In experiments on HgS (cinnabar, P3121), the refractive index is 2.854 (at 589 nm). Within LAK, orthorhombic HgS (mercury sulfide) (space group Pmn21) is found to have a threshold energy for strong absorption (10 per micrometer) of 2.189 eV, a R at 589 nm of 29.90 %, a refractive index at a wavelength of 589 nm of 3.368, an imaginary part of the refractive index at 589 nm of 0.372, a refractive index at a wavelength of 193 nm of 1.825 and an imaginary part of the refractive index at 193 nm of 1.492. MgAlGaGeN4 (space group Ima2) was studied in mTASK, where its threshold energy for strong absorption (10 per micrometer) equals 4.766 eV, its R at 589 nm equals 12.99 %, its refractive index at a wavelength of 589 nm equals 2.127, its imaginary part of the refractive index at 589 nm equals 0.025, its refractive index at a wavelength of 193 nm equals 2.462 and its imaginary part of the refractive index at 193 nm equals 0.388. triclinic As3NO2Si4 (space group P1) was studied in HSE06 hybrid DFT, where its threshold energy for strong absorption (10 per micrometer) equals 3.236 eV, its R at 589 nm equals 21.51 %, its refractive index at a wavelength of 589 nm equals 2.730, its imaginary part of the refractive index at 589 nm equals 0.000, its refractive index at a wavelength of 193 nm equals 2.138 and its imaginary part of the refractive index at 193 nm equals 1.784. tetragonal C6SiSn (space group I-4) was studied in DFT (PBEsol), where its threshold energy for strong absorption (10 per micrometer) equals 3.450 eV, its R at 589 nm equals 28.00 %, its refractive index at a wavelength of 589 nm equals 3.247, its imaginary part of the refractive index at 589 nm equals 0.050, its refractive index at a wavelength of 193 nm equals 3.203 and its imaginary part of the refractive index at 193 nm equals 2.090. Within HSE06+D3(BJ), Al3GaTeSeS2 (space group Cm) is found to have a threshold energy for strong absorption (10 per micrometer) of 3.305 eV, a R at 589 nm of 21.79 %, a refractive index at a wavelength of 589 nm of 2.751, an imaginary part of the refractive index at 589 nm of 0.011, a refractive index at a wavelength of 193 nm of 2.478 and an imaginary part of the refractive index at 193 nm of 2.365. Within HSE06 hybrid DFT, RaNaAgSiS4 (space group C2) is found to have a threshold energy for strong absorption (10 per micrometer) of 4.241 eV, a R at 589 nm of 16.08 %, a refractive index at a wavelength of 589 nm of 2.339, an imaginary part of the refractive index at 589 nm of 0.000, a refractive index at a wavelength of 193 nm of 2.622 and an imaginary part of the refractive index at 193 nm of 1.525. Sn2TeSeO10 (space group C2) was studied in r2SCAN meta-GGA, where its threshold energy for strong absorption (10 per micrometer) equals 3.315 eV, its R at 589 nm equals 11.57 %, its refractive index at a wavelength of 589 nm equals 2.031, its imaginary part of the refractive index at 589 nm equals 0.016, its refractive index at a wavelength of 193 nm equals 1.880 and its imaginary part of the refractive index at 193 nm equals 0.503. Within HSE06 hybrid DFT, tetragonal In3Os (space group P42/mnm) is found to have a threshold energy for strong absorption (10 per micrometer) of 1.471 eV, a R at 589 nm of 41.64 %, a refractive index at a wavelength of 589 nm of 4.396, an imaginary part of the refractive index at 589 nm of 1.006, a refractive index at a wavelength of 193 nm of 1.215 and an imaginary part of the refractive index at 193 nm of 2.792. monoclinic Bi3O2S4Sb (space group Cm) was studied in r2SCAN meta-GGA, where its threshold energy for strong absorption (10 per micrometer) equals 2.250 eV, its R at 589 nm equals 37.10 %, its refractive index at a wavelength of 589 nm equals 4.098, its imaginary part of the refractive index at 589 nm equals 0.266, its refractive index at a wavelength of 193 nm equals 1.225 and its imaginary part of the refractive index at 193 nm equals 1.932. Ba2GeAs2 (space group P21/c) was studied in DFT (PBEsol), where its threshold energy for strong absorption (10 per micrometer) equals 1.227 eV, its R at 589 nm equals 39.28 %, its refractive index at a wavelength of 589 nm equals 3.534, its imaginary part of the refractive index at 589 nm equals 1.650, its refractive index at a wavelength of 193 nm equals 1.212 and its imaginary part of the refractive index at 193 nm equals 1.968. monoclinic SiSn (space group P21) was studied in DFT (PBEsol), where its threshold energy for strong absorption (10 per micrometer) equals 0.993 eV, its R at 589 nm equals 65.60 %, its refractive index at a wavelength of 589 nm equals 5.531, its imaginary part of the refractive index at 589 nm equals 4.654, its refractive index at a wavelength of 193 nm equals 0.564 and its imaginary part of the refractive index at 193 nm equals 2.352. monoclinic Ga2Li2S3Se (space group C2) was studied in HSE06 hybrid DFT, where its threshold energy for strong absorption (10 per micrometer) equals 4.583 eV, its R at 589 nm equals 14.63 %, its refractive index at a wavelength of 589 nm equals 2.239, its imaginary part of the refractive index at 589 nm equals 0.000, its refractive index at a wavelength of 193 nm equals 2.870 and its imaginary part of the refractive index at 193 nm equals 1.199. Within r2SCAN meta-GGA, monoclinic As2CuNa5 (space group C2/m) is found to have a threshold energy for strong absorption (10 per micrometer) of 1.970 eV, a R at 589 nm of 34.06 %, a refractive index at a wavelength of 589 nm of 3.622, an imaginary part of the refractive index at 589 nm of 0.781, a refractive index at a wavelength of 193 nm of 0.934 and an imaginary part of the refractive index at 193 nm of 1.814. Within r2SCAN meta-GGA, ScInCrO6 (space group Fmm2) is found to have a threshold energy for strong absorption (10 per micrometer) of 2.711 eV, a R at 589 nm of 21.20 %, a refractive index at a wavelength of 589 nm of 2.706, an imaginary part of the refractive index at 589 nm of 0.000, a refractive index at a wavelength of 193 nm of 1.917 and an imaginary part of the refractive index at 193 nm of 0.925. Zn4STe2Se (space group Pm) was studied in HSE06 hybrid DFT, where its threshold energy for strong absorption (10 per micrometer) equals 3.556 eV, its R at 589 nm equals 23.55 %, its refractive index at a wavelength of 589 nm equals 2.884, its imaginary part of the refractive index at 589 nm equals 0.056, its refractive index at a wavelength of 193 nm equals 2.453 and its imaginary part of the refractive index at 193 nm equals 2.782. rhombohedral GeHgO3 (space group R-3c) was studied in r2SCAN meta-GGA, where its threshold energy for strong absorption (10 per micrometer) equals 3.054 eV, its R at 589 nm equals 18.82 %, its refractive index at a wavelength of 589 nm equals 2.512, its imaginary part of the refractive index at 589 nm equals 0.207, its refractive index at a wavelength of 193 nm equals 1.964 and its imaginary part of the refractive index at 193 nm equals 0.940. triclinic AgC4Cu3N4O4 (space group P-1) was studied in rev-vdW-DF2, where its threshold energy for strong absorption (10 per micrometer) equals 2.687 eV, its R at 589 nm equals 20.81 %, its refractive index at a wavelength of 589 nm equals 2.675, its imaginary part of the refractive index at 589 nm equals 0.074, its refractive index at a wavelength of 193 nm equals 1.058 and its imaginary part of the refractive index at 193 nm equals 0.994. monoclinic AsF4K (space group C2) was studied in B1WC, where its threshold energy for strong absorption (10 per micrometer) equals 6.434 eV, its R at 589 nm equals 3.964 %, its refractive index at a wavelength of 589 nm equals 1.497, its imaginary part of the refractive index at 589 nm equals 0.000, its refractive index at a wavelength of 193 nm equals 1.873 and its imaginary part of the refractive index at 193 nm equals 0.143. Within M05, monoclinic Au2GeO3 (space group Cc) is found to have a threshold energy for strong absorption (10 per micrometer) of 4.514 eV, a R at 589 nm of 14.04 %, a refractive index at a wavelength of 589 nm of 2.199, an imaginary part of the refractive index at 589 nm of 0.000, a refractive index at a wavelength of 193 nm of 2.396 and an imaginary part of the refractive index at 193 nm of 1.024. monoclinic Hf4Mg3N8Zn (space group C2) was studied in HSE06 hybrid DFT, where its threshold energy for strong absorption (10 per micrometer) equals 4.668 eV, its R at 589 nm equals 15.68 %, its refractive index at a wavelength of 589 nm equals 2.311, its imaginary part of the refractive index at 589 nm equals 0.000, its refractive index at a wavelength of 193 nm equals 2.799 and its imaginary part of the refractive index at 193 nm equals 1.337. Ag3AsO4 (space group R3c) was studied in r2SCAN meta-GGA, where its threshold energy for strong absorption (10 per micrometer) equals 2.965 eV, its R at 589 nm equals 15.29 %, its refractive index at a wavelength of 589 nm equals 2.255, its imaginary part of the refractive index at 589 nm equals 0.230, its refractive index at a wavelength of 193 nm equals 1.928 and its imaginary part of the refractive index at 193 nm equals 0.991. Within r²SCAN+D3(BJ), monoclinic S11SeTa4 (space group Pm) is found to have a threshold energy for strong absorption (10 per micrometer) of 1.496 eV, a R at 589 nm of 40.60 %, a refractive index at a wavelength of 589 nm of 4.281, an imaginary part of the refractive index at 589 nm of 0.970, a refractive index at a wavelength of 193 nm of 1.988 and an imaginary part of the refractive index at 193 nm of 2.309. Within r2SCAN meta-GGA, monoclinic AsCa4Cd2PSb2 (space group Cm) is found to have a threshold energy for strong absorption (10 per micrometer) of 1.988 eV, a R at 589 nm of 35.70 %, a refractive index at a wavelength of 589 nm of 3.901, an imaginary part of the refractive index at 589 nm of 0.498, a refractive index at a wavelength of 193 nm of 1.151 and an imaginary part of the refractive index at 193 nm of 1.839. Measurements on BaAl2O4 (P63) find a refractive index of 1.683 (at 589 nm). Within mBJ, monoclinic BaAl2O4 (barium aluminate) (space group P21/m) is found to have a threshold energy for strong absorption (10 per micrometer) of 6.684 eV, a R at 589 nm of 7.520 %, a refractive index at a wavelength of 589 nm of 1.756, an imaginary part of the refractive index at 589 nm of 0.000, a refractive index at a wavelength of 193 nm of 2.085 and an imaginary part of the refractive index at 193 nm of 0.086.